formula & symmetry & case & method & remark & result \\
\hline
isolated neutral Zn–Sb diatomic system & - & lowest-lying state found, central collision (b = 0), energy in the centre-of-mass frame & scalar-relativistic r2SCAN & not checked against measurements & distance of closest approach at 1 eV 2.072 Å; distance of closest approach at 3 eV 1.882 Å; distance of closest approach at 10 eV 1.632 Å; distance of closest approach at 30 eV 1.380 Å; distance of closest approach at 100 eV 1.110 Å; distance of closest approach at 300 eV 0.880 Å \\
InGaZnO$_{4}$ with an amorphous structure & - & O atom (bonded to 1 In and 2 Ga; 3.01 Å from the defect) at an O vacancy holding two H (charge +2; as one H on metal and a hydroxyl; the missing O was bonded to 3 In and 1 Zn; nearest metals In at 1.8 Å, Zn at 2.0 Å, In at 2.4 Å, In at 2.6 Å and Ga at 3.5 Å) & HSE06 on r2SCAN geometries & such values missed their lab check; a learned potential made the glass; includes a lasting rearrangement of the glass & ¹⁷O quadrupole coupling constant (C_Q) 5.76 MHz \\
amorphous SiO$_{2}$ with a surface Si-CH$_{3}$ density of 4.1 nm⁻² & - & Cl atom (in BCl2; bonded to B; one of 2 alike) of reacted BCl3 (split into CH3BCl2 (with CH3 from the slab, with no bond to the surface) and Cl (on Si)), adsorbate coverage of 0.69 per nm² & r2SCAN ΔSCF on r2SCAN+rVV10 geometries & not checked against measurements; one small patch, and a learned potential made the glass; other products may be lower & Cl 2p3/2 core-level shift with respect to B-bound Cl in gaseous BCl$_{3}$ -1.50 eV; initial-state contribution to the chlorine 2p3/2 chemical shift from chlorine bonded to boron in BCl$_{3}$ vapour -0.83 eV; core-hole screening part of the Cl 2p3/2 CLS relative to Cl bonded to B in an isolated BCl$_{3}$ molecule -0.67 eV \\
free-standing β-Ga$_{2}$O$_{3}$ ($\bar{2}$01) slab (C2/m phase) with 6 cation layers & - & indexed on a 12.2 × 3.0 × 5.8 Å cell, 2×1 cell, with 2 × (O replaced by NH) on each face per 45 Å² cell & r2SCAN+rVV10 & the same calculation in HSE06 missed its lab check; sensitive to the arrangement of H; the k-mesh can miss a band edge & ionization energy (IE) from the bulk VBM to the mean vacuum level of the two faces 6.99 eV \\
the reaction Ir(hfac)(CO)* → Ir(CO)* + hfac* on Ir(211) & - & hfac: hexafluoroacetylacetonate & harmonic transition-state theory on RPBE//rev-vdW-DF2 & no saddle was found on the path & log10 of the forward rate coefficient in s⁻¹ at 200 °C 13.0; log10 of the forward rate coefficient in s⁻¹ at 300 °C 13.1; log10 of the forward rate coefficient in s⁻¹ at 400 °C 13.1; log10 of the reverse rate constant in s⁻¹ at 300 °C, per site at unit coverages 5.2 \\
gaseous CoHF2 & - & name: difluorohydridocobalt & r2SCAN-D4//ωB97X-D3(BJ) & not checked against measurements & ionization energy without geometry relaxation 10.74 eV; adiabatic ionization potential with rearrangement of the cation 8.62 eV; electron affinity at the fixed neutral geometry 1.85 eV; adiabatic electron affinity EA_ad 2.49 eV \\
hexagonal ReB$_{2}$ & P6$_{3}$/mmc, no. 194 & - & r2SCAN + Boltzmann transport & this method missed its lab check & a-axis electron mean free path at 295 K, ρλ/ρ$_{ph}$ 14.2 nm; c-axis electron mean free path at 295 K, ρλ/ρ$_{ph}$ 21.9 nm; a-axis electron mean free path at 295 K (current-weighted average) 15.1 nm; current-weighted average electronic mean free path in the c direction at 295 K 24.4 nm \\
gaseous BH2⁻ & - & anion of: boron dihydride & ωB97M-V//ωB97X-D3(BJ) & a ground state's spin is unsure & spin multiplicity of the ground state 3 \\
unimolecular gas-phase decomposition of SiH$_{3}$(NH$_{2}$) to SiH$_{3}$ + NH$_{2}$ & - & - & B2GP-PLYP-D3(BJ)//ωB97X-D3(BJ) & not checked against measurements & BDE at 0 K 4.31 eV \\
the gas-phase reaction BH2F → BH + HF & - & - & transition-state theory on ωB97M(2)//PBE0-D3(BJ) & not checked against measurements; the saddle lies below the separated products & log10[k∞(200 °C)/s⁻¹] -39.4; log10[k∞(300 °C)/s⁻¹] -30.0; log10[k∞(400 °C)/s⁻¹] -23.4 \\
gas-phase reaction Ta(NtBu)(NMe2)3 → Ta(NtBu)(NMe2)2 + NMe2 & - & - & PBE0-D3(BJ) & not checked against measurements & bond dissociation energy at 298 K (as an enthalpy) 369.6 kJ mol⁻¹; ΔS$_{rxn}$ at 298 K and 1 bar 214 J/(mol K) \\
B at the (20$\bar{2}$1)[1$\bar{2}$10] symmetric tilt grain boundary of hcp Ru & - & 1 solute atom per 0.72 nm² & RPBE & the same calculation in r2SCAN missed its lab check & segregation energy at the most stable site, relative to an interstitial site in bulk Ru (negative = favorable segregation) -1.45 eV \\
the transition state of the gas-phase silylation AlH(CH3)2 + SiHCl3 → Al(SiCl3)(CH3)2 + H2 & - & singlet path & ωB97X-D3(BJ) & - & Al···H separation in the bond undergoing cleavage 1.71 Å; Mayer bond order of the scissile aluminum–hydrogen bond 0.54; H···Si separation in the bond undergoing cleavage 1.83 Å; Mayer bond order of the scissile hydrogen–silicon bond 0.35; interatomic distance R(Al-Si) of the incipient bond 2.64 Å; Mayer bond index for the forming Al-Si bond 0.42 \\
Si & - & sulfur-vacancy complex, spin-polarized, total moment 1 μB at charge state +1 and 0 μB at charge state 0 & HSE & the spin is unsure; other motions may carry the capture; such barriers missed their lab check, and real ones can be far lower & electron capture barrier from Marcus theory (initial charge state +1) 0.07 eV \\
wurtzite GaN with Gd on 16.7% of the cation sites & - & (0001) film at -2% biaxial strain, one quasi-random Ga40Gd8N48 cell & GGA-PBEsol & not checked against measurements & lattice parameter a 3.227 Å; cell length c 5.354 Å \\
dissociation of adsorbed CH$_{3}$NCH$_{2}$ into adsorbed CH$_{2}$NCH$_{2}$ and H on the N/Ti-terminated TiN(100) surface & - & - & harmonic transition-state theory on RPBE//rev-vdW-DF2 & - & log10 of the forward rate coefficient in s⁻¹ at 200 °C 1.6; log10 of the forward rate coefficient in s⁻¹ at 300 °C 3.3; log10 of the forward rate coefficient in s⁻¹ at 400 °C 4.6; log10 of the reverse rate constant in s⁻¹ at 300 °C, per site at unit coverages 10.5; log10 of the reactive sticking probability at 300 °C -11.5 \\